Simulation summary

crystal & system & theory & result \\
\hline
first intermediate in the aqueous cleavage of the Si-As bond of SiF3-AsH2 (a cluster model of arsenic-doped silicon) by HF2⁻ & 3 further explicit waters, etchant at 1 mol/L, associative path; at this point: adduct & B3LYP-D4/C-PCM & length of the Si–As bond to the leaving group 2.375 Å \\
first transition state in the aqueous cleavage of the Si-As bond of SiF3-AsH2 (a cluster model of arsenic-doped silicon) by water & 3 further explicit waters, in pure water, associative path; at this point: Si-O forms & B3LYP-D4/C-PCM & length of the Si–As bond to the leaving group 2.351 Å; imaginary frequency (absolute value) 124 cm-1; Si···O distance for the bond being formed 2.286 Å; angle between the forming bond and the leaving-group bond 83 deg \\
intermediate in the aqueous oxidation of the Si-As bond of SiF3-AsH2 (a cluster model of arsenic-doped silicon) by peracetic acid & 3 further explicit waters, etchant at 1 mol/L, multistep oxidation; at this point: adduct & B3LYP-D4/C-PCM & length of the Si–As bond to the leaving group 2.391 Å; new-bond length d(Si–O) 1.811 Å; entering group–reaction centre–leaving group bond angle 86 deg \\